Simulation summary

Compound & Space group & System & Method & Near-Fermi-level density of states (DOS, window half-width ≈ 0.2 eV) [states/eV per atom] \\
\hline
Sn2ZnNi4Y(11-20) & R-3m & 8.4-Å-thick slab & LDA & 0.696 \\
PdNb2Si2 & P4/mbm & - & r²SCAN+SOC & 0.535 \\